Calculated properties

[r²SCAN+rVV10] cubic Tl2PtCl6 (thallium hexachloroplatinate) (space group #225): minimum Pt–Cl interatomic distance = 2.33 Å, minimum Tl–Cl interatomic distance = 3.43 Å